Simulation summary

Formula, Case, Theory, Closest O-Si approach in the cell [Å], Closest Si-Si approach in the cell [Å]
Si2N2O, "recoiling Si atom, sinoite structure, c < b < a, PKA with 3 N and 1 O nearest neighbours, 200 atoms at 0 K, launch direction about 3° from a bond, pointing toward that neighbour, 3° from the closest bond, 97° from c, closest pass 0.1 Å to the O atom 1.6 Å ahead, a single trajectory at a recoil energy of 32.6 eV", r²SCAN molecular dynamics, 1.12, 2.27